Simulation summary

W4Nb(11-20) surface [R-3m] | r²SCAN (remark: on (11−20), with the saddle 1.56 eV below the gas) | r²SCAN barrier height Eb for dissociative chemisorption of gaseous CO2 0.00 eV
Rh2PrP2 [P4/nmm] | r²SCAN | theoretical density 8.14 g/cm³ | formation energy ΔEcp relative to the most competing phases 8 meV per atom | D(EF) 0.46 per eV per atom
Mo5Cu4O17 [P-1], substitutional N impurity at the O site (N(O)) | r2SCAN, against HSE06's band edges | acceptor charge transition level referenced to the VBM 0.83 eV | ionisation energy of the defect's deepest level with respect to the closer band edge 0.83 eV
Ga7Ti8AsF48 [P-1] | r2SCAN+U | theoretical density 3.80 g/cm³ | formation energy ΔEcp relative to the most competing phases 28 meV per atom
BaO3 [Aea2] | G₀W₀@r2SCAN | bandgap calculated with G0W0 5.72 eV
La2Rh3Ga [R-3m], (0001) surface | RPBE | DFT-RPBE CO adsorption energy -2.21 eV
alpha-Ta3P(120) surface | r²SCAN | WF 4.06 eV
YZr3Ir2 [Fd-3m] | r²SCAN | theoretical density 9.59 g/cm³ | formation energy ΔEcp relative to the most competing phases 178 meV per atom | cohesive energy of the solid 6.52 eV/atom | D(EF) 1.05 per eV per atom